GGA-PBEsol run on zirconium hafnium titanium oxide Zr2HfTiO8 (P1, triclinic) finished: energy of mixing from ZrTiO4 and ZrHfO4 in the Pc structure = 14.06 meV/atom